DFT results

Calculations on Nb2CoB2H [P4/mbm] with DFT-r2SCAN yield an energy of formation of -0.5 eV/atom.